Computed values

Within transition-state theory on optB88-vdW//r²SCAN+rVV10, tetrakis(dimethylamido)hafnium adsorbed on a full inhibitor layer of butylphosphonic acid (bound by BuPO3H2 + OH* → PC4H10O3* + H2O; 5.4 per nm²) on OH-terminated amorphous Al₂O₃ (7.2 OH nm⁻²) (surface cell area 1.11 nm², p = 10 Pa) (remark: not checked against measurements; one patch of a glass that a learned potential made; the reference layer relaxed to a lower form; the slab has a lower form; with estimated vibrations) is found to have a log10 of the fractional coverage of physisorbed or chemisorbed intact molecules in equilibrium with the gas at 250 °C, not counting reactions of -7.1. Within transition-state theory on ωB97M-V//r²SCAN+rVV10, N,N-dimethylaniline adsorbed on a-Si₃N₄ with 4.3 NH₂/nm² and 4.3 NH/nm² (surface cell area 1.16 nm², p = 10 Pa) (remark: not checked against measurements; one patch of a glass that a learned potential made; the reference surface relaxed to a lower form; the slab has a lower form) is found to have a log10 of the fractional coverage of physisorbed or chemisorbed intact molecules in equilibrium with the gas at 250 °C, not counting reactions of -5.6. Within transition-state theory on r²SCAN+rVV10, Ge2H6 adsorbed on SiO₂ (amorphous, dried, strained exposed Si, 1.4 free OH/nm²) (surface cell area 1.45 nm², p = 10 Pa) (remark: not checked against measurements; one patch of a glass that a learned potential made; the slab has a lower form) is found to have a log10 of the fractional coverage of physisorbed or chemisorbed intact molecules in equilibrium with the gas at 250 °C, not counting reactions of -7.8. Within transition-state theory on optB88-vdW//r²SCAN+rVV10, HfI4 adsorbed on a full inhibitor layer of trimethoxy(propyl)silane (bound by Si(nPr)(OMe)3 → SiC5H13O2* + CH2O* + ½ H2; 2.0 per nm²) on bare W(110) surface (surface cell area 1.48 nm², p = 10 Pa) (remark: not checked against measurements; with estimated vibrations) is found to have a log10 of the fractional coverage of physisorbed or chemisorbed intact molecules in equilibrium with the gas at 250 °C, not counting reactions of -6.1.